Simulation summary

tetragonal YBiV2O8 [I-4m2, no. 119], (100) face, 7.2-Å-thick slab by hybrid DFT (HSE06) => mean nearest-neighbor separation 1.779 Å, vertical distance between the film's topmost and bottommost nuclei 6.365 Å, minimum distance between any two atoms 1.619 Å
tetragonal WFe2Ni [I-4m2, no. 119], (100) face, 7.2-Å-thick slab by DFT (r2SCAN) => mean nearest-neighbor separation 2.493 Å, vertical distance between the film's topmost and bottommost nuclei 5.726 Å, minimum distance between any two atoms 2.437 Å
orthorhombic WRuCu2Al6 [Amm2, no. 38], (010) face, 8.5-Å-thick slab by DFT (r2SCAN) => mean nearest-neighbor separation 2.528 Å, vertical distance between the film's topmost and bottommost nuclei 6.829 Å, minimum distance between any two atoms 2.450 Å
hexagonal CeAgGe [P6_3mc, no. 186], (11-20) face, 6.7-Å-thick slab by DFT-PBEsol => mean nearest-neighbor separation 2.777 Å, vertical distance between the film's topmost and bottommost nuclei 4.732 Å, minimum distance between any two atoms 2.607 Å
LaNi3Zn2, thin (110)-oriented layer, roughly 12 angstroms thick, using the ordered phase's crystallographic axes, outermost nickel atoms replaced by copper by DFT-PBEsol => mean nearest-neighbor separation 2.481 Å, out-of-plane distance between the outermost atoms 11.77 Å, minimum distance d_min from a substitution site to any atom in the rest of the slab 2.367 Å
trigonal MgYCuP2 [P3m1, no. 156], (11-20) face, 12.0-Å-thick slab by hybrid DFT (HSE06) => mean nearest-neighbor separation 2.500 Å, vertical distance between the film's topmost and bottommost nuclei 10.21 Å, minimum distance between any two atoms 2.347 Å
Ca2VO4, thin (010)-oriented layer, roughly 14 angstroms thick, using the ordered phase's crystallographic axes, outermost calcium atoms replaced by magnesium by DFT-PBEsol => mean nearest-neighbor separation 1.998 Å, out-of-plane distance between the outermost atoms 12.12 Å, minimum distance d_min from a substitution site to any atom in the rest of the slab 1.961 Å
cubic cesium hexachlororuthenate(IV) [Fm-3m, no. 225], (110) face, 3.6-Å-thick slab by DFT (r2SCAN) => mean nearest-neighbor separation 2.593 Å, vertical distance between the film's topmost and bottommost nuclei 3.329 Å, minimum distance between any two atoms 2.342 Å
monoclinic V8AlGe2 [C2/m, no. 12], (001) face, 11.2-Å-thick slab by DFT-PBEsol => mean nearest-neighbor separation 2.457 Å, vertical distance between the film's topmost and bottommost nuclei 10.46 Å, minimum distance between any two atoms 2.368 Å
monoclinic Sc6SeS5 [C2/m, no. 12], (010) face, 5.5-Å-thick slab by DFT (r2SCAN) => mean nearest-neighbor separation 2.521 Å, vertical distance between the film's topmost and bottommost nuclei 3.788 Å, minimum distance between any two atoms 2.414 Å
TiNi2Cu [P4/mmm], (110) surface, 4.3 Å film by DFT (r2SCAN) => mean nearest-neighbor separation 2.381 Å, vertical distance between the film's topmost and bottommost nuclei 2.407 Å, minimum distance between any two atoms 2.368 Å
hexagonal FeCoPt [P-6m2, no. 187], (11-20) face, 6.1-Å-thick slab by DFT (r2SCAN) => mean nearest-neighbor separation 2.445 Å, vertical distance between the film's topmost and bottommost nuclei 4.183 Å, minimum distance between any two atoms 2.343 Å
orthorhombic SrCrMn2F8 [Cmmm, no. 65], (100) face, 10.5-Å-thick slab by DFT (r2SCAN) (remark: not the ground state) => mean nearest-neighbor separation 2.076 Å, vertical distance between the film's topmost and bottommost nuclei 9.638 Å, minimum distance between any two atoms 1.927 Å
orthorhombic Mg2InBi [Pmmn, no. 59], (100) face, 13.3-Å-thick slab by DFT (r2SCAN) (remark: doubtful: the cells may differ in a second way, such as a distortion that only some of them made, so their differences needn't come from the stated change) => mean nearest-neighbor separation 3.127 Å, vertical distance between the film's topmost and bottommost nuclei 10.82 Å, minimum distance between any two atoms 3.106 Å
silver chloride, thin (001)-oriented layer, ~8 Å thick, outermost Ag replaced by Na by DFT-PBEsol => mean nearest-neighbor separation 2.716 Å, out-of-plane distance between the outermost atoms 5.614 Å, minimum distance d_min from a substitution site to any atom in the rest of the slab 2.709 Å
CaLa4Au5, thin (110)-oriented layer, parent-cubic {110} orientation, thickness of about 10 Å, with replacement of the outermost calcium by strontium by DFT-PBEsol => mean nearest-neighbor separation 3.043 Å, out-of-plane distance between the outermost atoms 8.186 Å, minimum distance d_min from a substitution site to any atom in the rest of the slab 3.186 Å
L12 Pd3Ag, (311) face, 10.6-Å-thick slab by DFT (r2SCAN) => mean nearest-neighbor separation 2.734 Å, vertical distance between the film's topmost and bottommost nuclei 9.510 Å, minimum distance between any two atoms 2.678 Å
monoclinic barium pyrovanadate [C2/m, no. 12], (110) face, 12.3-Å-thick slab by hybrid DFT (HSE06) => mean nearest-neighbor separation 1.850 Å, vertical distance between the film's topmost and bottommost nuclei 10.21 Å, minimum distance between any two atoms 1.660 Å
Th2Pd2In [P4/mbm], (100) surface, 3.9 Å film by DFT (r2SCAN) => mean nearest-neighbor separation 2.840 Å, vertical distance between the film's topmost and bottommost nuclei 2.060 Å, minimum distance between any two atoms 2.805 Å
monoclinic PtNi3Si4 [P2_1/m, no. 11], (010) face, 6.8-Å-thick slab by DFT (r2SCAN) => mean nearest-neighbor separation 2.287 Å, vertical distance between the film's topmost and bottommost nuclei 5.427 Å, minimum distance between any two atoms 2.239 Å
CaMgCu [P4/nmm], (100) surface, 8.5 Å film by DFT (r2SCAN) => mean nearest-neighbor separation 2.784 Å, vertical distance between the film's topmost and bottommost nuclei 6.627 Å, minimum distance between any two atoms 2.594 Å
tetragonal BaNiZnAs2 [I-4m2, no. 119], (100) face, 6.1-Å-thick slab by DFT-PBEsol => mean nearest-neighbor separation 2.544 Å, vertical distance between the film's topmost and bottommost nuclei 4.804 Å, minimum distance between any two atoms 2.271 Å
W2Mo [Cmcm], (001) surface, 11.1 Å film by DFT (r2SCAN) => mean nearest-neighbor separation 2.682 Å, vertical distance between the film's topmost and bottommost nuclei 8.804 Å, minimum distance between any two atoms 2.661 Å
monoclinic SrAgBiSe3 [P2_1/m, no. 11], (010) face, 4.2-Å-thick slab by hybrid DFT (HSE06) => mean nearest-neighbor separation 2.700 Å, vertical distance between the film's topmost and bottommost nuclei 3.072 Å, minimum distance between any two atoms 2.635 Å